When hexagonal RuTaN2 (No. 194) is calculated with DFT-PBEsol, the density is 12.65 g/cm³, the mean distance to the nearest neighbour is 2.173 Å, the lattice constant a is 2.934 Å, the lattice constant c is 10.92 Å and the mean distance from the Ta site to its 6 nearest neighbours is 2.170 Å. When tetragonal HfGeO4 (No. 119) (cell parameters taken from HfTiO4) is calculated with DFT-PBE (remark: doubtful), the hole mass (harmonic mean over directions) is 3.711 m_e. When SnHgSeTe (P4/mmm) is calculated with DFT-PBEsol, the density is 8.123 g/cm³, the mean distance to the nearest neighbour is 2.914 Å, the lattice constant a is 4.295 Å, the lattice constant c is 5.829 Å and the mean distance from the Hg site to its 6 nearest neighbours is 2.996 Å. When trigonal Ga2SiTe (No. 156) (+2% isotropic strain within the (0001) plane) is calculated with PET-OMat-S+D3(BJ) (machine-learned potential) (remark: without LO-TO splitting), the highest zone-center phonon is 344 cm⁻¹. We ran DFT-PBEsol on CeAg2Ga2 (I4/mmm) and found that its volume is 20 Å³ per atom. When TiHf2NbSi8 (Pmm2) (on the lattice of TiTa2NbSi8) is calculated with DFT-PBE, the density of states within about 0.4 eV of the Fermi level is 0.331 states/eV per atom. We ran MACE-MPA-0 (machine-learned potential) on tetragonal ordered InP0.5As0.5 (No. 115) (+2% uniaxial strain parallel to [100]) and found that its energy relative to the unstrained cell is 2.333 meV/atom and its uniaxial stress, positive in tension is 1.320 GPa. We ran DFT-PBE on Y2Sc3GaN6 (Cm) (on the lattice of Y2Sc3InN6) and found that its mean distance to the nearest neighbour is 2.230 Å and its mean distance from the Ga site to its 6 nearest neighbours is 2.343 Å. We ran optB88-vdW on tetragonal Ni3PdFe3Mn (No. 99) (+1% uniaxial strain parallel to [110]) and found that its density of states within about 0.2 eV of the Fermi level is 0.779 states/eV per atom, its spin polarisation near the Fermi level is -54.11 % and its largest spin moment on one atom is 3.441 μB. We ran DFT-PBE on monoclinic NbZrSr2O6 (No. 12) and found that its formation energy is -3.0 eV per atom. We ran DFT-PBEsol on wurtzite ZnSe (No. 186) (-1.5% isotropic strain within the (0001) plane) (remark: doubtful) and found that its mean electronic relative permittivity is 7.226 and its long-wavelength refractive index (mean over directions) is 2.688. As measured, unstrained ZnSe (cubic, F-43m) has a refractive index of 2.6 (single crystal, at 633 nm). As measured, unstrained ZnSe (phase not stated) has an electronic permittivity of 5.9 (optical dielectric constant). We ran SevenNet-l3i5+D3(BJ) (machine-learned potential) on hexagonal AlGaIn2O6 (No. 187) and found that its formation energy is -2.1 eV per atom. We ran DFT-PBEsol on MgCdGe2P4 (I-4) (+2.4% biaxial strain in the (001) plane) and found that its volume is 22 Å³ per atom. We ran PET-OMAD-S (machine-learned potential) on trigonal Sn3Si5C4Ge4 (No. 156) (pressurized to 2.5 GPa) and found that its volume is 17 Å³ per atom. We ran DFT-PBEsol on tetragonal ordered Sc0.6Ga0.4N (No. 139) and found that its volume is 11 Å³ per atom. We ran DFT (LDA) on monoclinic PtTaS2Se2 (No. 12) (remark: doubtful: it includes the strain energy of another functional's geometry) and found that its formation energy is -0.6 eV per atom. We ran DFT-PBEsol on monoclinic AlInScN3 (No. 8) (-2.4% isotropic strain within the (001) plane) and found that its lattice constant a is 15.77 Å, its lattice constant b is 3.037 Å, its lattice constant c is 5.571 Å, its density is 5.984 g/cm³, its mean distance to the nearest neighbour is 2.086 Å and its shortest distance from N to its first shell of neighbours is 1.990 Å. When tetragonal BiLiTl2Cl6 (No. 123) is calculated with revPBE, the electron effective mass is 0.20 electron masses. When alpha-AlF3 (R-3c) (+2% biaxial strain in the (0001) plane) is calculated with HSE06@PBE, the calculated band gap is 10.0 eV. In the lab, unstrained AlF3 (R-3c) shows a band gap of 11.0 eV (approximate value). When rocksalt CsF (No. 225) is calculated with DFT (LDA), the mean electronic relative permittivity is 2.529, the long-wavelength refractive index (mean over directions) is 1.590 and the birefringence (extraordinary less ordinary index) is 0.000. Experimentally, CsF (Fm-3m) has an electronic permittivity of 2.2 and a refractive index of 1.48 (at 390 nm). When cubic perovskite ZrBaO3 (biaxially strained by +1.6% in the (110) plane, cell otherwise fixed) is calculated with DFT-PBE, the mean distance to the nearest neighbour is 2.310 Å, the shortest distance from Ba to its first shell of neighbours is 2.995 Å and the longest distance from Ba to its first shell of neighbours is 3.043 Å. We ran DFT-PBEsol on NbBGe2 (R3m) and found that its lattice constant a is 3.191 Å, its lattice constant c is 20.48 Å, its density is 6.867 g/cm³ and its mean distance to the nearest neighbour is 2.371 Å. We ran DFT-PBE on trigonal SnVSr2S6 (No. 164) (pressurized to 4.5 GPa) and found that its magnetic moment is 0.1 μB per atom. We ran DFT-r2SCAN on tetragonal Sn2Hf4SiGeO16 (No. 115) (-3% uniaxial strain parallel to [100]) (remark: doubtful: the cells may differ in a second way, such as a distortion that only some of them made, so their differences needn't come from the stated change) and found that its energy relative to the unstrained cell is 7.117 meV/atom and its uniaxial stress, positive in tension is -7.867 GPa. We ran r²SCAN+D3(BJ)-ATM on monoclinic SbTaBr8 (No. 10) and found that its volume is 32 Å³ per atom. When trigonal SnBa3I8 (No. 156) is calculated with DFT-r2SCAN (remark: doubtful: it includes the strain energy of another functional's geometry), the formation energy is -1.8 eV per atom. We ran SevenNet-l3i5 (machine-learned potential) on tetragonal NbSnBa2O6 (No. 123) and found that its volume is 15 Å³ per atom. When epsilon-FeSi (pressurized to 8 GPa) is calculated with DFT-PBEsol (remark: doubtful: the gap is so narrow that the bands may be crossed or inverted), the calculated band gap is 0.1 eV. When FeSi (B20, P213) at ambient pressure is measured, the band gap is 0.05 eV (at low temperature, approximate). We ran DFT-PBEsol on rhombohedral AlIn2ScO6 (No. 146) (+2.4% isotropic strain within the (0001) plane) and found that its strain normal to the (0001) plane is -2.078 %. When Ni (-0.75% isotropic strain within the (001) plane) is calculated with DFT-PBEsol, the density of states within about 0.2 eV of the Fermi level is 1.688 states/eV per atom, the mean Fermi velocity is 2.836 10⁵ m/s, the spin polarisation near the Fermi level is -79.48 % and the largest spin moment on one atom is 0.716 μB. As measured, unstrained Ni (fcc, Fm-3m) has an ordered moment of 0.6 μB (for Ni, 0 K, neutron diffraction). When cubic LaAs (No. 225) (cell parameters taken from LaP) is calculated with DFT (LDA), the calculated band gap is 0.0 eV. We ran PET-OMAD-S (machine-learned potential) on monoclinic PbGe9 (No. 8) and found that its lowest optical phonon at the zone centre (negative if imaginary) is 36.87 cm⁻¹.